{"formula": "Li2GaAlO4", "sg": "C2/m", "case": "Zn substituting for Ga, 1 in 4", "xc": "DFT-PBEsol", "net spin moment of the cell [μB]": 1, "largest spin moment on one atom [μB]": 0.145}
{"formula": "Cr2In", "sg": "I4/mmm", "case": "(100)-oriented surface, film 9.0 angstroms in thickness", "xc": "PET-OMat-S (machine-learned potential)", "surface energy [J/m2]": 1.6}
{"formula": "MoN2Ti", "sg": "P-3m1", "case": "(10-10)-oriented surface, film 7.3 angstroms in thickness", "xc": "DFT-PBE", "work function [eV]": 4.1}
{"formula": "Ge2Ni2Pd4Sn", "sg": "Pm", "xc": "optB88-vdW", "volume [Å³/atom]": 15}
{"formula": "CuGaS2", "sg": "R-3m", "case": "Ge substituting for Ga, 1 in 7", "xc": "DFT (r2SCAN)", "substitution energy [eV]": 0.8}
{"formula": "CoH2O2", "sg": "C2/m", "case": "Fe-on-Co substitution (FeCo), 1-in-10 replacement", "xc": "rVV10", "net spin moment of the cell [μB]": 1, "largest spin moment on one atom [μB]": 3.472}
{"formula": "HfN6Ti5", "sg": "C2/m", "xc": "DFT-PBE", "density of states within about 0.4 eV of the Fermi level [states/eV per atom]": 0.410}
{"formula": "Al4CuRu", "sg": "R-3m", "xc": "PET-OMat-S (machine-learned potential)", "elastic constant C44 [GPa]": 27.74}